Computed values

TiTaWAl [P4mm] by optB88-vdW (remark: doubtful: it includes the strain energy of another functional's geometry) => formation energy from the elements -0.21 eV/atom